3C-SiC (F-43m), Ge on Si's site, neutral; r²SCAN + T-matrix (remark: not checked against measurements); ν_res for phonon scattering: 6.2 THz